DFT (LDA) run on GaInSc2Zr2 in P-6m2, No. 187 finished: ΔH_mix relative to Sc4InGa (P-6m2) and Zr4InGa (P-6m2) = 88.84 meV per atom